r2SCAN meta-GGA gives chalcopyrite ZnSiN2 a net moment of 0.0 μB/atom.
r²SCAN+rVV10 gives BeSiSb2 [I-42d] a net moment of 0.0 μB/atom.
HSE06+D3 predicts that PdCrSe3 [P-31m] (remark: the magnetic order is undecided) has a net moment of 0.0 μB/atom.
r²SCAN+U gives FeSr3SbO7 [I4mm] a net moment of 0.0 μB/atom.